{"compound": "monoclinic (P21/c) ZrO2 with Pr on 6.25% of the cation sites and compensating vacancies on 1.56% of the O sites", "system": "stress-free, one quasi-random Zr30Pr2O63 cell", "method": "r²SCAN", "remark": "not checked against measurements", "shortest edge of the pseudocubic cell [Å]": 5.177, "middle edge of the pseudocubic cell [Å]": 5.262, "longest edge of the pseudocubic cell [Å]": 5.345}